| Formula | Symmetry | Theory | Remark | Magnetic moment [μB/atom] |
|---|---|---|---|---|
| CaNi3 | R-3m, rhombohedral | PBE | - | 0.21 |
| FeLi3O4 | Pmn2_1, orthorhombic | r2SCAN+U | - | 0.00 |
| KLa2VO5 | I4/mcm | PBE | - | 0.00 |
| CoNiPt2 | P4/mmm, tetragonal | r2SCAN+rVV10 | - | 0.95 |
| Br4Mg3Se | I2_12_12_1, orthorhombic | PBE | - | 0.00 |
| CaMg3S4 | Pmn2_1, orthorhombic | r2SCANh | - | 0.00 |
| Nb5Sb4 | I4/m, tetragonal | PBE | - | 0.00 |
| AlF6KRb2 | I-4, tetragonal | HSE06 | - | 0.00 |
| BaAg2Te2 | Pnma | r2SCAN+rVV10 | - | 0.00 |
| As4Ba2Fe3Ni | P-1, triclinic | r²SCAN | - | 0.00 |
| Ca2Mn3O12Sb2 | R3, rhombohedral | r²SCAN | the magnetic order is undecided | 0.00 |
| Mg(H5O2)F3·4H2O | P-1, triclinic | r2SCAN+D3 | - | 0.00 |
| BaCl6Pb2 | P-6, hexagonal | r2SCAN+rVV10 | - | 0.00 |
| Si4Ta2W3 | P2_1/c, monoclinic | r²SCAN | - | 0.00 |
| Al4CaNi | Cmcm, orthorhombic | r²SCAN | - | 0.00 |
| NaGe2MoO6 | P-1 | r²SCAN | - | 0.00 |
| Li3Mn3GeAs2 | P-62m | r²SCAN | the magnetic order is undecided | 0.00 |
| Ba3HgSn2 | Pmn21 | r2SCAN+rVV10 | - | 0.00 |
| CaH4MgO8Si2 | P1, triclinic | r2SCAN+rVV10 | - | 0.00 |
| Au4Gd3In3Pt2 | I4/mmm, tetragonal | r²SCAN | - | 0.60 |
| BiRhO3 | Pnma | r2SCAN+rVV10 | - | 0.00 |
| chromium antimonate (CrSbO4) | P2_1/c, monoclinic | r2SCAN+U | - | 0.00 |
| VFe2Ru | P4mm | r²SCAN | - | 1.21 |
| Bi2Ca2Sr | P-3m1, trigonal | PBE | - | 0.00 |
| LuO4Sb | P2/c, monoclinic | r²SCAN | - | 0.00 |
| 2H-silver ferrite | - | r²SCAN | - | 0.00 |
| B2BaO6Si | P1, triclinic | r²SCAN | - | 0.00 |
| Fe6Li4O11 | P2_1, monoclinic | r²SCAN | - | 0.00 |
| Al6TcTi | P4/mmm, tetragonal | r²SCAN | the magnetic order is undecided | 0.00 |
| NaHF2 | R-3m | r²SCAN | - | 0.00 |
| AuB2LiS5 | C222_1, orthorhombic | r²SCAN | - | 0.00 |
| CsHg2I6K | C222_1, orthorhombic | PBE | - | 0.00 |